DFT results

Crystal & System & Functional & Remark & on-site magnetic moment of Na in the +2 charge state, integrated over the PAW sphere [μ_B] & on-site magnetic moment of Na in the 0 charge state, integrated over the PAW sphere [μ_B] \\
\hline
zircon (O$_{4}$SiZr) & Na substitutional on Si (NaSi) & r²SCAN & this charge state isn't settled & 0.00 & 0.00 \\